1. MgCo2Ga2 in P4/mbm: r2SCAN ω_p 2.10 eV, Fermi velocity v_F (rms) 2.69 ×10⁵ m/s, λ × ρ_0 33.7 ×10⁻¹⁶ Ω m², lowest plasma frequency ω_p 2.02 eV, highest plasma frequency ω_p in any direction 2.25 eV, ρ_0λ along the best axis 27.6 ×10⁻¹⁶ Ω m²
2. Mg2Pt3Sb in R-3m: r2SCAN ω_p 5.58 eV, Fermi velocity v_F (rms) 7.92 ×10⁵ m/s, λ × ρ_0 13.8 ×10⁻¹⁶ Ω m², lowest plasma frequency ω_p 3.72 eV, highest plasma frequency ω_p in any direction 8.10 eV, ρ_0λ along the best axis 7.15 ×10⁻¹⁶ Ω m²